Compound, Symmetry, System, Method, Remark, Result, expt.
GaIn3AlN5, R3m, "uniaxial [11-20] strain of -2.25%, laterally clamped", r2SCAN, -, computed smallest direct gap 0.388 eV, -
Mg2VO3, Immm, "+2% uniaxial strain along [010], other dimensions held", PBEsol, -, computed band gap 1.0 eV, -
Hf3S3Se2Te, Cm, -, r2SCAN+D3(BJ), -, energy of formation -1.4 eV/atom, -
InGeP, P3m1, -, B1WC, -, computed band gap 0.7 eV, -
Ti2BN, Cmcm, -, r2SCAN-L, -, density of states within about 0.2 eV of the Fermi level 0.379 states/eV per atom, -
C2H5N7O4, P21/c, P = 1 GPa, r2SCAN+D3(BJ), without LO-TO splitting, top optical phonon 3424 cm-1, -
NaLi2Rh3S6, R-3, -0.8% uniaxial strain along [0001], DSH, -, computed smallest direct gap 2.470 eV, -
C4H4TlI3N2, P-1, +0.75% strain applied along the [010] axis, r2SCAN+D3(BJ), doubtful, hole mass (harmonic mean over directions) 2.830 m_e, -
Hf2Si2CGe3, Cmm2, -, HSE06, -, density of states within about 0.2 eV of the Fermi level 0.206 states/eV per atom, -
RuCo2NiAl2, P3m1, P = 5 GPa, PBEsol, -, net moment 0.3 μB/atom, -
Mn2Zn2N, P4/mmm, -, WC, doubtful, net moment 0.8 μB/atom, -
VCd12, Im-3, -, PET-OMat-S (machine-learned potential), -, volume 23 Å³/atom, -
Li3ClI2, Imm2, -, HSE06, -, computed smallest direct gap 5.250 eV, -
HPC-bismuth oxide, -, -, HSE06, -, computed smallest direct gap 2.560 eV, "Bi2O3 (β, tetragonal, P-421c): band gap = 2.58 eV"
BaNiTe2O8, R-3, -, HSE06, -, largest spin moment on one atom 1.725 μB; median energy of the optical transitions 9.883 eV, -
Rb2LiAsF6, Fm-3m, -1.2% strain applied along the [001] axis, M06-SX, -, computed band gap 6.6 eV, -